DFT results

compound & symmetry & system & functional & remark & result \\
\hline
Hf2Zr2Ni7Ge6 & Fmmm & - & DFT (r2SCAN) & doubtful: it includes the strain energy of another functional's geometry & ΔE$_f$ -0.6 eV/atom \\
Ga3SeS2 & - & sheet & PBE+D3(BJ) & doubtful: it includes the strain energy of another functional's geometry & mixing enthalpy ΔH$_{mix}$ with respect to GaSe and GaS in the same 2D structure 2.630 meV/atom \\
CoWP & Pnma & - & DFT-PBE & - & a-axis lattice constant 5.790 Å; unit-cell edge length b 3.758 Å; c-axis length 6.755 Å; calculated density 12.37 g cm⁻³; avg. NN distance r$_{NN}$ 2.256 Å; shortest interatomic distance d$_{min}$ 2.192 Å \\
Al4SbAs3 & P-43m & Se substituting for Sb, 1 in 4 & DFT (r2SCAN) & - & a-axis lattice constant 5.769 Å; avg. dopant–NN distance (4 neighbors) 2.564 Å; relative change in mean atomic volume -1.810 % \\
MnZnS$_2$ & P4/mmm & - & DFT (r2SCAN) & - & electronic density of states near the Fermi level (within about 0.4 eV) 0.122 states/eV per atom; spin polarization near E$_F$ 56.68 %; maximum site-projected spin moment 4.374 μB; enthalpy of mixing ΔH$_{mix}$ from the Fm$\bar{3}$m end members MnS and ZnS 0.544 meV/atom \\
BeZn$_3$O$_4$ & I$\bar{4}$2m & neutral vacancy on the oxygen sublattice, 32-atom cell & DFT-PBEsol & - & maximum host-atom displacement Δr$_{max}$ 0.358 Å \\
ZrSiSe & P4/nmm & (101) surface, 13.2 Å film & DFT (r2SCAN) & doubtful: it includes the strain energy of another functional's geometry & specific surface energy 1.4 J/m^2 \\
C14 Be$_2$Mo & P6$_3$/mmc & neutral molybdenum-on-beryllium antisite (site 1 of 2), 36-atom cell & DFT-PBEsol & - & electronic density of states near the Fermi level (within about 0.4 eV) 0.311 states/eV per atom \\